Computed values

Task: estimate the r2SCAN result for V<sub>Cu</sub> (q = 0) (11-fold site) in Ni<sub>2</sub>Cu<sub>7</sub> [P-62m, hexagonal] (supercell of 27 atoms).
Answer: mean outward shift of the defect site's first shell of neighbours -0.038 Å and largest shift of a host atom 0.048 Å

Q: What does HISS give for Pd<sub>2</sub>P [Cmc2<sub>1</sub>, orthorhombic]?
A: The volume is 14 Å³ per atom.

Task: estimate the PBEsol result for V<sub>3</sub>Mo(100) surface [Immm, orthorhombic] (9.0 Å slab).
Answer: work function 4.0 eV

Task: estimate the PBEsol result for the (100) surface of Se [Cmcm] (12.4 Å film) (remark: doubtful).
Answer: density of states within about 0.2 eV of the Fermi level 0.257 states/eV per atom